Simulation summary

At the HISS level, the (010) surface of Cs2PbSbH (P21/m) (13.9 Å film) shows an ionization energy of 2.83 eV.
At the r2SCAN level, the (001) surface of YS2 (P21/c) (11.6 Å film) shows an ionization energy of 5.85 eV.
According to PBEsol+D3, K₂HOBr(100) (P2₁/m) (19.0 Å thin film) has an ionization energy of 4.53 eV.
According to LDA, Bi₂CaO₄(001) (C2/m) (12.2 Å thin film) has an ionization energy of 5.85 eV.